Calculated properties

formula & space group & functional & V/N [Å^3/atom] \\
\hline
GdAl₂₃GeSi₅O₄₈ & P1 & DFT-r2SCAN & 9.7 \\